compound, case, functional, remark, result
hydroxylated m-HfO2(001) at a bridging OH coverage of 7.6 nm⁻², "Hf atom (in C7H12HfNO; bonded to O, N and 5 C, and to 3 O of the surface) of the adsorbed product of the step O-Hf(C5H5)(NMe2)2* + H2O → O-Hf(C5H5)(NMe2)(OH)* + HNMe2 (earlier: HfCp(NMe2)3 binds at O-H and loses NMe2 as HNMe2), surface concentration Γ = 0.95 nm⁻²", PBEsol ΔSCF on r2SCAN+rVV10 geometries, "its lab check passed, but had no case like this; its calibration, in a metal, may not carry over; the product may have lower forms; less sure for a transition metal in a compound", "Hf 4f7/2 core-level binding energy (CLBE, from the surface's pre-adsorption vacuum level, aligned to one measured peak) 21.19 eV"
"SiO2 (amorphous, 4.1 surface F per nm²)", "Hf atom (bonded to 3 N and 5 C, and to O of the surface) of intact adsorbed HfCp(NMe2)3, surface concentration Γ = 0.69 nm⁻²", PBEsol ΔSCF on r2SCAN+rVV10 geometries, "its lab check passed, but had no case like this; one small patch, and a learned potential made the glass; the surface is metastable, as it has a lower form; its calibration, in a metal, may not carry over; less sure for a transition metal in a compound", "Hf 4f7/2 core-level binding energy (CLBE, from the surface's pre-adsorption vacuum level, aligned to one measured peak) 21.32 eV"
bare Ir(111) surface, "Hf atom (bonded to 3 N and C, and to 2 Ir of the surface) of intact adsorbed HfCp(NMe2)3, surface concentration Γ = 0.98 nm⁻²", PBEsol ΔSCF on r2SCAN+rVV10 geometries, "its lab check passed, but had no case like this; partly dissociated, with a bond stretched by over 18%; its calibration, in a metal, may not carry over; less sure for a transition metal in a compound", "Hf 4f7/2 binding energy (referenced to the Fermi level, calibrated to one measured line) 14.99 eV"
"OH- and H-passivated Ge(100)-2×1 (one of each per dimer, OH lining one side of the row and H the other)", "Hf atom (in Cl3Hf; bonded to 3 Cl, and to 2 O of the surface) of reacted HfCl4 (split into Cl3HHfO (with OH from the slab, on O) and Cl (on Ge)), surface concentration Γ = 0.78 nm⁻²", HSE06 ΔSCF on r2SCAN+rVV10 geometries, "its lab check passed, but had no case like this; its calibration, in a metal, may not carry over; other products may be lower; less sure, as electrons probably drifted into a level that the hole pulls down; less sure for a transition metal in a compound", "Hf 4f7/2 core-level binding energy (CLBE, from the surface's pre-adsorption vacuum level, aligned to one measured peak) 21.77 eV"
bare β-Ga2O3(010), "Hf atom (bonded to 3 N and C, and to 2 O of the surface) of intact adsorbed HfCp(NMe2)3, coverage 0.73 per nm²", r2SCAN ΔSCF on r2SCAN+rVV10 geometries, "its lab check passed, but had no case like this; the surface is metastable, as it has a lower form; partly dissociated, with a bond stretched by over 18%; its calibration, in a metal, may not carry over; a bond of the surface opens; less sure for a transition metal in a compound", "Hf 4f7/2 core-level binding energy (CLBE, from the surface's pre-adsorption vacuum level, aligned to one measured peak) 22.49 eV"